Simulation summary

* Na3LaO3 (sodium lanthanum oxide) (No. 221), gap: own, wavelength: 589, thickness: 500: r2SCAN with independent particles and r2SCANh's gap spread of the onset of absorption between polarisations 0.00 eV, absorption coefficient at 589 nm 0.44 per μm, limiting solar efficiency of a film 500 nm thick 14.3 %, electronic permittivity by independent particles 3.22